DFT results

At the RPBE//rev-vdW-DF2 level, adsorbed AlH2Cl on Al/Ni-terminated NiAl(110) (remark: the same calculation in rev-vdW-DF2 missed its lab check) shows a ΔE_ads (negative for stable adsorption) of -1.42 eV and an E_form (ref. Al(s), HCl(g), H2(g)) of -1.62 eV.
At the ωB97M-V//r2SCAN+rVV10 level, HF/fluorinated w-ZnO(10-10) (11.9 F nm⁻²) (coverage 0.75 per nm², intact) (remark: not checked against measurements; the surface is metastable, as it has a lower form; at best metastable, as a reacted form is lower in r2SCAN+rVV10) shows a binding energy to the surface (negative if bound) of -0.53 eV.
At the ωB97M-V//r2SCAN+rVV10 level, the B2H6/m-HfO2(-111) adsorption system, fluorinated surface with 18.3 fluorine atoms/nm² (coverage 0.76 per nm², intact) (remark: not checked against measurements; the surface is metastable, as it has a lower form) shows a binding energy to the surface (negative if bound) of -0.41 eV.
At the rev-vdW-DF2//r2SCAN+rVV10 level, imidazole adsorbed on hydroxylated α-Al2O3(0001), with 15.3 bridging OH per nm² (coverage 0.73 per nm², intact) (remark: not checked against measurements) shows a binding energy to the surface (negative if bound) of -0.60 eV.
According to RPBE-D3//r2SCAN+rVV10, Hf(MeCp)2Me(OMe) adsorbed on amorphous Si3N4 with 4.3 NH2 and 4.3 NH per nm² (coverage 0.43 per nm², intact) (remark: not checked against measurements; one small patch, and a learned potential made the glass; the surface is metastable, as it has a lower form) has a binding energy to the surface (negative if bound) of -1.03 eV.
According to optB88-vdW//rev-vdW-DF2, CH3C(CH3)NH adsorbed on Mo(111) (remark: the same calculation in rev-vdW-DF2 missed its lab check) has a ΔE_ads (negative for stable adsorption) of -2.06 eV and a formation energy relative to CH4(g), NH3(g) and H2(g) of 1.03 eV.
According to r2SCAN+rVV10, O2 on α-cristobalite SiO2(101) with 4.9 single silanols per nm² (coverage 0.61 per nm², intact) (remark: this method missed its lab check) has a binding energy to the surface (negative if bound) of -0.16 eV.
According to r2SCAN+rVV10, Hf(OtBu)4 adsorbed on bare TiN(100) (coverage 0.56 per nm², intact) (remark: this method missed its lab check) has a binding energy to the surface (negative if bound) of -3.72 eV.
At the ωB97M-V//r2SCAN+rVV10 level, AlMe3 adsorbed on a free monolayer of WSe2 (coverage 0.66 per nm², intact) (remark: not checked against measurements; counts from the monomer, though the vapour can be largely dimers) shows a binding energy to the surface (negative if bound) of -0.62 eV.
According to RPBE, AsH3 over Ir(111) partly covered by a (2×2) O adlayer of one-quarter monolayer in fcc threefold hollows (coverage 0.98 per nm², intact) (remark: not checked against measurements) has a binding energy to the surface (negative if bound) of -0.89 eV.
According to optB88-vdW//rev-vdW-DF2, Al(CH3)2Cl on Al-terminated Al3Ti(110) (remark: the same calculation in rev-vdW-DF2 missed its lab check; an adsorbate has partly split; some starts fell apart, so it may be short-lived) has a ΔE_ads (negative for stable adsorption) of -1.03 eV and a ΔEf [Al(s), CH4(g), HCl(g), H2(g) reference] of -1.10 eV.
According to rev-vdW-DF2//r2SCAN+rVV10, the NF3/m-ZrO2(-111) adsorption system, fluorinated surface with 18.0 fluorine atoms/nm² (coverage 0.75 per nm², intact) (remark: not checked against measurements; the surface is metastable, as it has a lower form) has a binding energy to the surface (negative if bound) of -0.19 eV.